Calculated properties

a-Sb16Ge14Se53Te17 by r2SCAN+rVV10 (remark: a learned potential made the glass) → material density 4.88 g/cm³
Zr51P20Ta19Cu10 metallic glass by r2SCAN (remark: a learned potential made the glass) → isochoric specific heat capacity from harmonic phonons at 100 K 0.168 J/(g K), isochoric specific heat capacity from harmonic phonons at 150 K 0.210 J/(g K), isochoric specific heat capacity from harmonic phonons at 200 K 0.231 J/(g K), isochoric specific heat capacity from harmonic phonons at 250 K 0.243 J/(g K), isochoric specific heat capacity from harmonic phonons at room temperature 0.250 J/(g K), isochoric specific heat capacity from harmonic phonons at 400 K 0.257 J/(g K)
amorphous Nb61Si39 oxide by r2SCAN+rVV10 (remark: a learned potential made the glass; the cells have voids) → average Born effective charge of Nb 5.54 e, average Born effective charge of O -2.12 e, average Born effective charge of Si 3.82 e
a-Ta0.41Si0.36Y0.13Ti0.1O1.278N0.574 by r2SCAN (remark: a learned potential made the glass) → theoretical bandgap with tail states 2.368 eV
amorphous Hf79Zr21 oxynitride with 7% N by r2SCAN+rVV10 (remark: a learned potential made the glass; this method failed its lab check; its conductivities tend to be low) → vibrational thermal conductivity at 100 K in the Allen–Feldman model 0.428 W m-1 K-1, vibrational thermal conductivity at 150 K in the Allen–Feldman model 0.591 W m-1 K-1, vibrational thermal conductivity at 200 K in the Allen–Feldman model 0.714 W m-1 K-1, vibrational thermal conductivity at 250 K in the Allen–Feldman model 0.804 W m-1 K-1, vibrational thermal conductivity at 400 K in the Allen–Feldman model 0.949 W m-1 K-1, vibrational thermal conductivity at 500 K in the Allen–Feldman model 0.993 W m-1 K-1
a-B57N31H12 (ρ = 2.640 g/cm³) by r2SCAN+rVV10 (remark: a learned potential made the glass) → ion-clamped dielectric constant 7.92, static dielectric constant ε0 12.1
amorphous 67SiO2–26.6TiO2–6.4B2O3 (mol%) by r2SCAN+rVV10 (remark: a learned potential made the glass) → ion-clamped dielectric constant 2.57, static dielectric constant ε0 5.20
amorphous Ge42Sb19Se39 by r2SCAN with HSE06's shift (remark: a learned potential made the glass; this method failed a lab check: Tauc gap, between like materials) → theoretical optical band gap (Tauc) 0.624 eV
a-Si92C8 (ρ = 2.266 g/cm³) by r2SCAN with HSE06's shift (remark: a learned potential made the glass; this method failed a lab check: refractive index) → n(633 nm) 4.156
amorphous 44.9Ta2O5–29HfO2–26.1BaO (mol%) by r2SCAN with HSE06's shift (remark: a learned potential made the glass) → theoretical optical band gap (Tauc) 4.876 eV, n(633 nm) 2.015
amorphous Ba34Zr8Te58 oxide by r2SCAN+rVV10 (remark: a learned potential made the glass) → ion-clamped dielectric constant 3.73, static dielectric constant ε0 16.6
amorphous Zr81Ta19 oxide by r2SCAN+rVV10 (remark: a learned potential made the glass) → average Born effective charge of O -2.59 e, average Born effective charge of Ta 6.05 e, average Born effective charge of Zr 5.25 e
a-Ge32Sn14S54 by r2SCAN+rVV10 (remark: a learned potential made the glass) → isochoric specific heat capacity from harmonic phonons at 100 K 0.259 J/(g K), isochoric specific heat capacity from harmonic phonons at 150 K 0.328 J/(g K), isochoric specific heat capacity from harmonic phonons at 200 K 0.365 J/(g K), isochoric specific heat capacity from harmonic phonons at 250 K 0.387 J/(g K), isochoric specific heat capacity from harmonic phonons at room temperature 0.401 J/(g K), isochoric specific heat capacity from harmonic phonons at 400 K 0.415 J/(g K)
a-Ge23Sb11Ag10Te56 by r2SCAN+rVV10 (remark: a learned potential made the glass; this method failed its lab check; its conductivities tend to be low) → vibrational thermal conductivity at 600 K in the Allen–Feldman model 0.158 W m-1 K-1
a-As36Ge24Te40 by r2SCAN+rVV10 (remark: a learned potential made the glass; its conductivities tend to be high) → Cahill minimum lattice thermal conductivity at room temperature 0.29 W m-1 K-1, Cahill minimum lattice thermal conductivity κ_min at high temperature 0.30 W m-1 K-1, longitudinal elastic wave speed 2.50 km/s, transverse sound velocity 1.38 km/s
amorphous 68In2O3–32Ga2O3 (mol%) by r2SCAN+rVV10 (remark: a learned potential made the glass) → average Born effective charge of Ga 2.94 e, average Born effective charge of In 3.24 e, average Born effective charge of O -2.10 e
a-Si59H29C12 (ρ = 2.250 g/cm³) by r2SCAN+rVV10 (remark: a learned potential made the glass; the alloy has partly unmixed; this method failed its lab check; its conductivities tend to be low) → vibrational thermal conductivity at 600 K in the Allen–Feldman model 0.661 W m-1 K-1
a-Ti33.33O66.67, C_Ti defect by HSE06 (remark: this method failed its lab check; a learned potential made the glass; the carrier often lies away from the defect) → standard deviation of the thermodynamic transition level ε(+1/0) with respect to the VBM, over sites 0.24 eV, standard deviation of the thermodynamic transition level ε(0/-1) with respect to the VBM, over sites 0.20 eV, standard deviation of the thermodynamic transition level ε(-1/-2) with respect to the VBM, over sites 0.08 eV
a-Si0.65Zr0.19Mg0.16O0.684N0.771 by r2SCAN with HSE06's shift (remark: a learned potential made the glass) → theoretical optical band gap (Tauc) 4.032 eV, n(633 nm) 1.984
amorphous Ti43Nb29Si28 oxide by r2SCAN+rVV10 (remark: a learned potential made the glass) → Cahill minimum lattice thermal conductivity at room temperature 1.0 W m-1 K-1, Cahill minimum lattice thermal conductivity κ_min at high temperature 1.2 W m-1 K-1, longitudinal elastic wave speed 5.42 km/s, transverse sound velocity 3.05 km/s
Co39B23Fe21Zr17 metallic glass by r2SCAN (remark: a learned potential made the glass; this method failed its lab check) → lattice thermal conductivity κL at room temperature 0.70 W m-1 K-1
amorphous Si4O5N2, Ta on Si's site, mean over sites by HSE06 (remark: this method failed its lab check in oxides; a learned potential made the glass; HSE06 spreads holes too much in silica) → donor level (+/0) above Ev 3.07 eV, donor ionization energy (+/0) 2.39 eV, acceptor ionization energy (0/-) 3.93 eV, acceptor level (0/-) below Ec 1.52 eV
a-Ge28As26Sb15Se31 by r2SCAN+rVV10 (remark: a learned potential made the glass) → isochoric specific heat capacity from harmonic phonons at 100 K 0.210 J/(g K), isochoric specific heat capacity from harmonic phonons at 150 K 0.252 J/(g K), isochoric specific heat capacity from harmonic phonons at 200 K 0.271 J/(g K), isochoric specific heat capacity from harmonic phonons at 250 K 0.281 J/(g K), isochoric specific heat capacity from harmonic phonons at room temperature 0.287 J/(g K), isochoric specific heat capacity from harmonic phonons at 400 K 0.294 J/(g K)
W79B21 metallic glass by r2SCAN (remark: a learned potential made the glass) → isochoric specific heat capacity from harmonic phonons at 100 K 0.0971 J/(g K), isochoric specific heat capacity from harmonic phonons at 150 K 0.120 J/(g K), isochoric specific heat capacity from harmonic phonons at 200 K 0.134 J/(g K), isochoric specific heat capacity from harmonic phonons at 250 K 0.143 J/(g K), isochoric specific heat capacity from harmonic phonons at room temperature 0.149 J/(g K), isochoric specific heat capacity from harmonic phonons at 400 K 0.156 J/(g K)